Computed values

Compound & System & Theory & Remark & Result \\
\hline
five-coordinate site of GaF$_{3}$(01-12) & ligand transfer F* + Ga(CH3)3 → CH3* + GaF(CH3)2, which hands CH3 to a top Ga atom (originally bonded to 5 F), surface unit cell of 2.01 nm² & ωB97M-V//r2SCAN+rVV10 & r2SCAN+rVV10 missed its lab check on barriers; a more strongly bound state lies off this path; no saddle was found & highest overall barrier between any state and a later state, with the desorption step counted 2.22 eV \\
hydroxylated β-Ga2O3(010), with 5.8 terminal OH and 5.8 bridging OH per nm² & etch step *Ga + *OH + HF(g) + H2O(g) → *Ga-F + H2O(g) + H2O(g) (HF turning OH into H2O, with H2O as the proton's relay), 1.37 nm² cell & rev-vdW-DF2//r2SCAN+rVV10 & not checked against measurements; a barrierless path may exist; a better way to the gas may need less; a higher saddle may lie on the way; the saddle covers only a later part of the step & maximum energy increase from any state to any later state along the reaction path, counting desorption 1.78 eV \\
α-cristobalite SiO$_{2}$ (101) slab, NH$_{2}$ coverage 4.9 nm⁻² & etch step (*O)3SiF + HF(g) + NH3(g) → (*O)2SiF2 + *OH + NH3(g) (HF breaking the Si-O back bond, with NH3 as the proton's relay), 1.63 nm² supercell & HSE06-D3(BJ)//r2SCAN+rVV10 with a CCSD(T) cluster correction & r2SCAN+rVV10 missed its lab check on barriers; a better way to the gas may need less; the surface is metastable, as it has a lower form & maximum energy increase from any state to any later state along the reaction path, counting desorption 1.17 eV \\
ZnF$_{2}$(110) with one added ZnF$_{2}$ unit & ligand transfer F* + SiCl4 → Cl* + SiFCl3, which hands Cl to the added Zn atom (originally bonded to 5 F), surface unit cell of 1.65 nm² & ωB97M-V//r2SCAN+rVV10 & r2SCAN+rVV10 missed its lab check on barriers; a barrierless path may exist; the product has a lower form & highest overall barrier between any state and a later state, with the desorption step counted 0.80 eV \\
uncovered Ta(110) surface & reaction F* + SiF3* → SiF4 (ligand's removal by a reducing agent's fragment; following SiF4 → SiF3* + F*; the grafted Si is bonded to three Ta of the surface), surface cell area 1.23 nm² & RPBE//r2SCAN+rVV10 & not checked against measurements; a higher saddle may lie on the way; other bonds change too & energetic span δE, max(E$_{j}$ − E$_{i}$) with state j after state i, desorption included 0.99 eV \\
(110) facet of MgF$_{2}$ & ligand transfer F* + SiCl4 → Cl* + SiFCl3, which hands Cl to a top Mg atom (originally bonded to 5 F), surface unit cell of 1.58 nm² & RPBE//r2SCAN+rVV10 & r2SCAN+rVV10 missed its lab check on barriers; a more strongly bound state lies off this path & highest overall barrier between any state and a later state, with the desorption step counted 1.05 eV \\
aminated (001) surface of monoclinic HfO$_{2}$, with 3.8 bridging NH$_{2}$ and 3.8 bridging OH per nm² & etch step *Hf + *OH + HF(g) + H2O(g) → *Hf-F + H2O(g) + H2O(g) (HF turning OH into H2O, with H2O as the proton's relay), surface unit cell of 1.06 nm² & r2SCAN+rVV10 & not checked against measurements; a barrierless path may exist; a higher saddle may lie on the way; other bonds change too; the path doesn't form the gaseous product; the surface is metastable, as it has a lower form & highest overall barrier between any state and a later state, with the desorption step counted 1.67 eV \\
hydroxylated Al$_{2}$O$_{3}$(0001) facet (alpha phase, bridge-site OH at 15.3 per nm²) & etch step *Al + *OH + HF(g) + H2O(g) → *Al-F + H2O(g) + H2O(g) (HF turning OH into H2O, with H2O as the proton's relay), surface unit cell of 1.37 nm² & rev-vdW-DF2//r2SCAN+rVV10 & not checked against measurements; a better way to the gas may need less; a lower path may exist; a surface atom is also pulled from its site & highest overall barrier between any state and a later state, with the desorption step counted 2.90 eV \\
B migration toward the surface in the Si/Ti-terminated C54-TiSi$_{2}$(131) slab & axes a < b < c, 1.4 B atoms/nm², from its most stable site 2.15 to 4.3 Å deep to that up to 2.15 Å deep & BEEF-vdW on rescaled rev-vdW-DF2 geometries & not checked against measurements; the saddle leads to a state with a displaced host atom & overall energy barrier without zero-point correction 0.60 eV \\
diffusion of subsurface O toward the Ru(10-11) surface & adsorbate density 15.1 O nm⁻² (10/cell), subsurface-to-surface path of the weakest-bound atom between its lowest-energy sites, initial depth up to 2.15 Å, remaining adsorbates on the surface & RPBE on rescaled rev-vdW-DF2 geometries & not checked against measurements; a lower route may have been missed; the highest saddle may be that of a move along the surface & overall energy barrier without zero-point correction 1.22 eV \\
fluorinated (111)-oriented slab of bixbyite In$_{2}$O$_{3}$ with 3.4 × 10¹⁴ fluorine atoms per cm² & ligand transfer F* + Al(CH3)3 → CH3* + AlF(CH3)2, which hands CH3 to a top In atom (originally bonded to 3 O and 3 F; already with 2 CH3 in place of as many F; already 2.7 Å from its original site), surface unit cell of 1.78 nm² & r2SCAN+rVV10 & this method missed its lab check on barriers; a higher saddle may lie on the way; other bonds change too; the reagent may bind far more strongly at the surface's O & highest overall barrier between any state and a later state, with the desorption step counted 2.81 eV \\
inward diffusion of N at the Mo/Si-terminated tetragonal MoSi2(110) surface & the most weakly bound atom of an adsorbed layer of 9.3 N atoms/nm² (5 per cell), with the others left on the surface, from its most stable site up to 2.15 Å deep to that 2.15 to 4.3 Å deep & RPBE on rescaled rev-vdW-DF2 geometries & not checked against measurements; the layer reconstructs the surface, and other reconstructions may be lower; a whole plane shifted sideways, so it may depend on the slab's size & overall energy barrier without zero-point correction 3.47 eV \\
inward diffusion of H at the Si/Ti-terminated TiSi(210) surface & axes b < c < a, the most weakly bound atom of an adsorbed layer of 10.3 H atoms/nm² (10 per cell), with the others left on the surface, from its most stable site up to 2.15 Å deep to that 2.15 to 4.3 Å deep & BEEF-vdW on rescaled rev-vdW-DF2 geometries & not checked against measurements; the saddle leads to a state with another adatom moved & overall energy barrier without zero-point correction 0.88 eV \\
O diffusion from a deeper to a shallower site at Ni/Si-terminated NiSi(010) & axis convention b < a < c, the least-bound O of an adlayer with θ(O) = 10.4 nm⁻² (6 per cell), other O atoms remaining on the surface, hop from the preferred site 2.15–4.3 Å deep to the preferred site 0–2.15 Å deep & rev-vdW-DF2 & not checked against measurements & overall energy barrier without zero-point correction 0.30 eV; zero-point energy correction to the barrier -0.02 eV; frequency factor at 300 °C 7e+12 s⁻¹ \\
α-AlF3(01-12) with one added AlF3 unit & ligand transfer F* + Zn(CH3)2 → CH3* + ZnF(CH3), which hands CH3 to the added Al atom (originally bonded to 5 F), 1.92 nm² cell & HSE06-D3(BJ)//r2SCAN+rVV10 & r2SCAN+rVV10 missed its lab check on barriers; a more strongly bound state lies off this path & highest overall barrier between any state and a later state, with the desorption step counted 1.56 eV \\
P diffusion away from the bulk at the Si-terminated NbSi$_{2}$(10-12) surface & 1.0 P/nm², subsurface (≤ 2.15 Å deep) → surface, most stable site of each & r2SCAN+rVV10 on rescaled rev-vdW-DF2 geometries & not checked against measurements; a host atom moved far off its site; metastable, as a structure with a displaced host atom lies over 1 eV lower; the saddle leads to a state with a displaced host atom & overall energy barrier without zero-point correction 0.00 eV \\